DFT results

| crystal | space group | system | method | remark | result |
|---|---|---|---|---|---|
| kagome-staircase Ni3V2O8 | - | point defect Zn_V, 1 in 4 | PBEsol | - | net spin moment of the cell 9 μB; largest spin moment on one atom 1.385 μB |
| 1T-HfS2 | P-3m1 | point defect Li_Hf, 1 in 9 | r2SCAN | doubtful: the moment doesn't fit the electron count, so bands are partly filled on this k-mesh | net spin moment of the cell 1.888 μB; largest spin moment on one atom 0.200 μB |
| monoclinic Ca1 H1 K3 O8 P2 | C2/m | neutral point defect V_Ca, 60-atom cell | LDA | - | net spin moment of the cell 1.998 μB; largest spin moment on one atom 0.174 μB |
| wolframite InTaO4 | P2/c | Co substituting for Ta, 1 in 4 | PBEsol | - | net spin moment of the cell 2 μB; largest spin moment on one atom 1.061 μB |
| SnSb2Te4 | R-3m | Ti substituting for Sb, 1 in 8 | PBEsol+SOC | doubtful: the moment doesn't fit the electron count, so bands are partly filled on this k-mesh | net spin moment of the cell 0.888 μB; largest spin moment on one atom 0.736 μB; largest orbital moment on one atom, in size 0.095 μB |
| InGaAl2O6 | R-3 | Cd substituting for In, 1 in 4 | PBEsol | - | net spin moment of the cell 1 μB; largest spin moment on one atom 0.108 μB |
| orthorhombic Au1 K2 Sb1 | Cmcm | neutral point defect V_Sb, 32-atom cell | r2SCAN+D3(BJ)-ATM | - | net spin moment of the cell 1 μB; largest spin moment on one atom 0.041 μB |
| 3R β-CuCNS | R3m | Co substituting for Cu, 12.5% Co | r2SCAN | - | net spin moment of the cell 1.998 μB; largest spin moment on one atom 1.779 μB |
| monoclinic Cd2 S3 Se2 Zn3 | Cm | neutral point defect V_Cd (next to 1 S and 3 Se), 30-atom cell | r2SCAN | doubtful: the moment doesn't fit the electron count, so bands are partly filled on this k-mesh | net spin moment of the cell 0.901 μB; largest spin moment on one atom 0.116 μB |
| CsH4AlO2F4 | C2/c | neutral H vacancy (site 2 of 2), 24-atom cell | MS1 | - | net spin moment of the cell 1 μB |
| monoclinic Cd2 Mg3 S8 Zn3 | Pm | point defect Ga_Mg (site 3 of 3), 1 in 6 | r2SCAN+D4 | doubtful: the moment doesn't fit the electron count, so bands are partly filled on this k-mesh | net spin moment of the cell 0.704 μB; largest spin moment on one atom 0.181 μB |
| tetragonal Ca1 H4 K1 Rb1 | I4mm | neutral point defect V_K, 35-atom cell | SCAN+rVV10 | - | net spin moment of the cell 1 μB; largest spin moment on one atom 0.080 μB |
| tetragonal Be1 Ge1 Na2 Se4 | I-4 | neutral point defect Se_Na (site 2 of 2), 32-atom cell | TM | doubtful | net spin moment of the cell 1 μB; largest spin moment on one atom 0.327 μB |
| W2Mo2S5Te3 | P3m1 | Sc substituting for W (next to 6 S), 1 in 6 | PBEsol | doubtful | net spin moment of the cell 0.000 μB; largest spin moment on one atom 0.000 μB |
| monoclinic C1 N4 Si2 | Pc | point defect Ge_N (3-fold site), 1 in 16 | AM05 | - | net spin moment of the cell 1 μB; largest spin moment on one atom 0.354 μB |
| Mg2Cd4ZnSe7 | R3m | neutral Mg vacancy (site 1 of 2), 42-atom cell | r2SCAN+D4 | doubtful: the moment doesn't fit the electron count, so bands are partly filled on this k-mesh | net spin moment of the cell 1.75 μB; largest spin moment on one atom 0.300 μB |
| cubic CaSiO3 perovskite | Pm-3m | point defect Re_Si, 1 in 8 | vdW-DF2 | - | net spin moment of the cell 3.003 μB; largest spin moment on one atom 2.187 μB |
| trigonal Al1 B1 Ga2 P4 | P3m1 | neutral point defect P_Al, 32-atom cell | HSE06 | doubtful | net spin moment of the cell 0.500 μB; largest spin moment on one atom 0.055 μB |
| HfGeO4 | C2/c | Ag substituting for Hf, 1 in 4 | PBEsol | doubtful: it relaxed to a cell whose proportions differ from the given one's by over 8% | net spin moment of the cell 1 μB; largest spin moment on one atom 0.296 μB |
| wolframite-type FeNbO4 | - | neutral point defect H_i, 24-atom cell | r2SCAN | - | net spin moment of the cell 19 μB; largest spin moment on one atom 4.111 μB |
| Sb3Te2S | P-3m1 | neutral B interstitial, 48-atom cell | optB86b-vdW | doubtful | net spin moment of the cell 0.000 μB; largest spin moment on one atom 0.000 μB |
| MgSn3Zn4O8 | Pm | N substituting for O (site 8 of 8), 1 in 16 | r2SCAN | - | net spin moment of the cell 1 μB; largest spin moment on one atom 0.121 μB |
| tetragonal Br2 Cl2 Mg1 Rb2 | I4/mmm | neutral point defect V_Br, 35-atom cell | SCAN | - | net spin moment of the cell 1 μB; largest spin moment on one atom 0.071 μB |
| tetragonal Cs1 K2 O2 Rh1 | I4/mmm | neutral point defect K_Cs, 30-atom cell | mTASK | - | net spin moment of the cell 10 μB; largest spin moment on one atom 1.417 μB |